Computed values

Calculations on CH3CCH2 adsorbed on W(110) with rev-vdW-DF2 yield a minimum adsorbate–surface C–W distance of 2.21 Å, a minimum adsorbate–surface H–W distance of 2.04 Å, a length of the longest C-H bond within the adsorbed species of 1.16 Å and a r_max(C–C), adsorbate-internal bonds of 1.52 Å.